At the RPBE on rescaled rev-vdW-DF2 geometries level, Ir in place of one Ti atom 2.8 Å below the Si/Ti-terminated C54-TiSi2(131) surface (axes a < b < c) (remark: the same calculation in rev-vdW-DF2 missed its lab check on pure metals) shows an Ir_Ti defect formation energy with chemical potentials from solid Ir and solid Ti of 0.65 eV and a segregation energy relative to the equivalent site 4.6 Å below the surface (negative if this site is favored) of 0.25 eV. At the r2SCAN-D4//ωB97X-D3(BJ) level, the gas-phase ion-pair formation e⁻ + MnCp(CO)2(N2) → MnCp(CO)(N2)⁻ + CO⁺ + e⁻ (remark: not checked against measurements; the double hybrid and the other functionals disagree) shows a reaction threshold energy from thermochemistry at 0 K of 14.73 eV. According to HSE06 on r2SCAN geometries, an O atom (bonded to 3 In and 1 Zn at 1.97 to 2.21 Å) in amorphous In-Ga-Zn oxide (In:Ga:Zn = 3:1:1) (defect-free, quenched sample 7) (remark: such values missed their lab check; a learned potential made the glass) has an electric quadrupole coupling constant C_Q of the O-17 nucleus of 2.80 MHz. According to transition-state theory on ωB97M-V//r2SCAN+rVV10, the ligand transfer F* + Zn(C2H5)2 → C2H5* + ZnF(C2H5), which hands C2H5 to a top Al atom (originally bonded to 2 O and 2 F) on amorphous Al2O3 with 7.2×10¹⁴ F atoms/cm² (1.11 nm² slab cell) (remark: r2SCAN+rVV10 missed its lab check on barriers; one patch of a glass that a learned potential made; the products lie above the transition state; the surface is metastable, as it has a lower form) has a lg(r/s⁻¹) per free surface site at 150 °C, starting from the gas at a pressure of 1 Torr of 2.3, a lg(r/s⁻¹) per free surface site at 250 °C, starting from the gas at a pressure of 1 Torr of 1.8, a lg(r/s⁻¹) per free surface site at 350 °C, starting from the gas at a pressure of 1 Torr of 1.5, a log10 k_ads→TS (s⁻¹) at 150 °C, adsorbed state as reactant of 5.6, a log10 k_ads→TS (s⁻¹) at 250 °C, adsorbed state as reactant of 6.9 and a log10 k_ads→TS (s⁻¹) at 350 °C, adsorbed state as reactant of 7.8. At the r²SCAN level, a Ga atom (bonded to 4 O; 3.76 Å from the defect) at interstitial H (charge +1; as a hydroxyl; nearest metals Ga at 2.3 Å, Zn at 2.4 Å, Zn at 2.8 Å, Ga at 3.0 Å and Ga at 3.3 Å) in amorphous Ga-Zn oxide (Ga:Zn = 5:1) (remark: not checked against measurements; a learned potential made the glass; without the cell's charged background, about 0.2 eV higher per unit of positive charge; with the core hole its sign may differ) shows an initial-state Ga 1s core-level binding energy shift relative to the Ga average in the defect-free film of -0.02 eV and a Ga 1s BE shift (initial state only, same atom, defective minus pristine) of -0.03 eV. According to TASK on r2SCAN+rVV10 geometries, 2H-phase MoS2 (P63/mmc) with 1.56% N-for-S substitution (dopant concentration 5.8×10²⁰ cm⁻³) (neutral dopants periodically arranged in the layered bulk, cell fixed to the undoped r2SCAN+rVV10 one, spin-orbit interaction omitted) (remark: not checked against measurements) has a fraction of spectral weight remaining in the unfolded band at the Fermi surface (FS) of 50 %, a N character of the band at the Fermi surface of 10 % and a Fermi-surface band character from the original atom on the dopant site, before substitution of 0.5 %. At the r²SCAN level, CoSi (P213, no. 198) (B20 structure, relaxed shear on (001) along [010]) shows a change in volume when sheared to 16.4% strain of 1.1 %, a change in volume when sheared to 17.5% strain of 1.3 % and a change in volume when sheared to 21% strain of 1.5 %. At the HSE06-D3(BJ)//r2SCAN+rVV10 level, the reaction Ga-O-H* + AlMe3 → Ga-O-AlMe2* + CH4 (next cycle's ligand exchange; following O-H* + GaMe3 → O-GaMe2* + CH4 and then O-GaMe2* + H2O → O-GaMe(OH)* + CH4 and then O-GaMe(OH)* + H2O → O-Ga(OH)2* + CH4; the grafted Ga is bonded to one O and one OH of the surface) on OH-terminated α-cristobalite SiO2(101) with 4.9 OH nm⁻² as single silanols (A_cell = 1.63 nm²) (remark: r2SCAN+rVV10 missed its lab check on barriers; the starting surface has a lower form) shows an E_a (from the adsorbed state) of 0.80 eV, an energy of the transition state with respect to the infinitely separated reactants of -0.61 eV and a reverse activation barrier E_a,r with respect to the adsorbed products of 1.53 eV. According to HSE06 on r2SCAN geometries, an O atom (bonded to 2 In and 1 Ga; 3.65 Å from the defect) at an O vacancy holding one H (charge -1; as H on metal; the missing O was bonded to 1 In, 1 Ga and 2 Zn; nearest metals Ga at 1.8 Å, Zn at 1.8 Å, In at 2.4 Å, Zn at 2.4 Å and Ga at 2.6 Å) in a-InGaZnO (In:Ga:Zn = 3:2:1) (remark: such values missed their lab check; a learned potential made the glass; it may ionize in a larger cell; metals trap two of the electrons, and in HSE06 such forms are almost never as stable as charge +1) has an electric quadrupole coupling constant C_Q of the O-17 nucleus of 3.62 MHz. According to PBEsol on HSE06 geometries, N_{O}-F_{O} in C-type Y2O3 (charge +1, spin 1/2, about C1 symmetry, nucleus: O with 4 Y at 2.26 to 2.35 Å, 3.02 Å from the atom with the most spin) has a ¹⁷O hyperfine coupling (A_xx + A_yy + A_zz)/3 of -9.02 MHz, an A_dip(¹⁷O) (A∥ = A_iso + 2A_dip) of -7.94 MHz, a ¹⁷O quadrupolar coupling constant C_Q of 0.84 MHz and a ∫(ρ↑ − ρ↓) dV over the atom's Voronoi cell of 0.051 electrons. According to HSE06, Ta on Hf's site in HfZrO4 (Pc) (polar orthorhombic phase, Hf and Zr in alternate (001) planes, charge -2, spin 1/2, about C1 symmetry, nucleus: O with 1 Ta at 2.14 Å, 2 Zr at 2.19 to 2.23 Å and 1 Hf at 2.24 Å, 2.14 Å from the atom with the most spin) (remark: this charge is never the stable one) has a principal component of A(¹⁷O) with the smallest absolute value of 3.66 MHz, an intermediate-magnitude principal value of the ¹⁷O hyperfine tensor of 4.77 MHz, an oxygen-17 hyperfine interaction tensor eigenvalue farthest from zero of -4.98 MHz and a core-polarization contribution to the ¹⁷O isotropic hyperfine coupling constant of 1.02 MHz. According to r2SCAN molecular dynamics, one impact of a neutral 5 eV Cl atom on uncovered TiN(100) substrate (at normal incidence, trajectory 1.08 Å from the outermost N and 1.12 Å from Ti lying 0.2 Å below the top, 0 K substrate, depths referenced to the uppermost host atom, positive downward, negative above it) (remark: one trajectory, not a mean) has a projectile depth d(t = 91.7 fs) of -2.63 Å, a projectile depth d(t = 107.9 fs) of -3.09 Å, a projectile depth d(t = 128.3 fs) of -3.54 Å, a projectile depth d(t = 150.7 fs) of -3.91 Å and a projectile depth d(t = 173.1 fs) of -4.18 Å.